Calculated properties

SevenNet-l3i5 (machine-learned potential) run on trigonal Ni6MoNb in P-3m1, 2/2 superlattice finished: ΔH_f = -0.19 eV per atom
r2SCAN run on rhombohedral molybdenum diboride finished: ΔH_f = -0.44 eV per atom; vs measured: MoB2 (hexagonal, P6/mmm): formation enthalpy -96.2 kJ/mol (298 K)
r2SCAN run on ZrGe in Pnma finished: ΔH_f = -0.88 eV per atom
LDA run on rhombohedral CoLa2Ba in R3m (remark: doubtful: it includes the strain energy of another functional's geometry) finished: ΔH_f = -0.03 eV per atom
HSE06 run on SnGeO4 in Cmmm finished: ΔH_f = -1.69 eV per atom
MACE-MPA-0+D3(BJ) (machine-learned potential) run on ZrSnSi2O8 in I-4, 1 + 1 superlattice finished: ΔH_f = -2.79 eV per atom
LDA run on trigonal AlScZr in P3m1, 4/4 superlattice finished: ΔH_f = -0.37 eV per atom
r2SCAN run on VWNi8 in Pmmm, 1 + 1 superlattice finished: ΔH_f = -0.01 eV per atom
PET-OMat-S (machine-learned potential) run on tetragonal AuCoCaSiGe in P-4m2, 2/2 superlattice finished: ΔH_f = -0.40 eV per atom
PBEsol run on orthorhombic cobalt monosilicide (CoSi) in Pnma finished: ΔH_f = -0.62 eV per atom; vs measured: CoSi (FeSi type, P213): formation enthalpy -24 kcal/mol, or -0.52 eV/atom
vdW-DF2 run on monoclinic Pd2CoFe3 in P2/m (remark: doubtful: it includes the strain energy of another functional's geometry) finished: ΔH_f = 0.10 eV per atom
PET-OMat-S (machine-learned potential) run on tetragonal ordered Ta0.5Nb0.5Co3 in P4/mmm, 2/2 superlattice finished: ΔH_f = -0.20 eV per atom
GAM run on tetragonal HfCrN2 in I41/amd (remark: doubtful: it includes the strain energy of another functional's geometry) finished: ΔH_f = -0.49 eV per atom
r2SCAN run on monoclinic Cu4Pt3Pd3 in P2/c, 2/2 superlattice finished: ΔH_f = -0.06 eV per atom
rSCAN run on rhombohedral Nb3Hf3Si2 in R32, 1/1 superlattice (remark: doubtful: it includes the strain energy of another functional's geometry) finished: ΔH_f = -0.31 eV per atom
WC run on Y3Ru2Zn in P4/mmm (remark: doubtful: it includes the strain energy of another functional's geometry) finished: ΔH_f = -0.35 eV per atom
TM run on orthorhombic NiNb in Pmma finished: ΔH_f = -0.14 eV per atom; vs measured: NiNb (phase not stated): formation enthalpy -45.2 kJ/mol
SevenNet-0 (machine-learned potential) run on rhombohedral Pd2Lu2Li2SiGe in R3m, 2/2 superlattice finished: ΔH_f = -0.71 eV per atom
r2SCAN+SOC run on orthorhombic Pd3Se in Cmcm finished: ΔH_f = -0.19 eV per atom
SevenNet-l3i5 (machine-learned potential) run on monoclinic AuAgSr2Ba2O4F2 in Cm, 2/2 superlattice finished: ΔH_f = -2.34 eV per atom
PBEsol run on tetragonal ZrHfSc2N4 in P4/mmm, 1/1 superlattice finished: ΔH_f = -2.10 eV per atom
rSCAN run on orthorhombic PtPdV in Pmmm, 1/1 superlattice (remark: doubtful: it includes the strain energy of another functional's geometry) finished: ΔH_f = -0.45 eV per atom
HSE06 run on monoclinic NbHfMgC in P2/m, 1/1 superlattice finished: ΔH_f = -0.45 eV per atom
TM run on monoclinic TiHfI5Br in Cm, 1/1 superlattice (remark: doubtful: it includes the strain energy of another functional's geometry) finished: ΔH_f = -1.20 eV per atom